Calculated properties

monoclinic SnInCu (Cm, #8) by PBEsol -> atomic volume 20.7 Å³ per atom
hexagonal Co2Th (P6/mmm, #191) by rVV10 (remark: doubtful: the average over energy may be far from the value at the Fermi level itself, and can even change the other way) -> average DOS within approximately ±0.2 eV of the Fermi level 1.332 states/eV per atom
monoclinic Si11C (Pm, #6), +1% (001) biaxial strain by Tersoff (force field) -> strain energy 2.416 meV/atom, average of the two in-plane principal stresses (tension taken as positive) 2.171 GPa
monoclinic ordered Hf0.25Zr0.75S0.5Se1.5 (Pm, #6), uniaxially strained by -1.5% along [010] by PBE+D3(BJ) -> a-axis length 6.429 Å, unit-cell edge length b 3.652 Å, lattice constant c 12.01 Å, ρ_calc 5.832 g cm⁻³, average distance from each atom to its closest neighbor 2.609 Å, minimum first-shell distance around Hf 2.528 Å